First-principles data

Calculations on rhombohedral yttrium indium nitride YInN2 in R-3m with DFT (PBE) yield a K_0 of 156 GPa.
With DFT (PBEsol), we obtain for wurtzite Si0.5Ge0.5 a K_0 of 81 GPa.
With MACE-MPA-0 (machine-learned potential), we obtain for trigonal tungsten cobalt germanide WCoGe in P3112 a K_0 of 239 GPa.
With SevenNet-0 (machine-learned potential), we obtain for hexagonal scandium yttrium aluminum oxide Sc2YAlO6 in P-6m2 a K_0 of 152 GPa.
With SevenNet-l3i5 (machine-learned potential), we obtain for SiSn in P63mc a K_0 of 50 GPa.
Experimentally, SrTiO3 (cubic perovskite, Pm-3m) has a bulk modulus of 174.2 GPa (calculated from measured elastic constants). With DFT (PBEsol), we obtain for rhombohedral strontium titanium oxide SrTiO3 in R3m (remark: doubtful: the cell is unstable against strain in DFT) a K_0 of 164 GPa.
Calculations on rock-salt SnP in Fm-3m with optB86b-vdW yield a K_0 of 78 GPa.
With PET-OMAD-S+D3(BJ) (machine-learned potential), we obtain for CuAu-ordered In0.5Ga0.5P a K_0 of 77 GPa.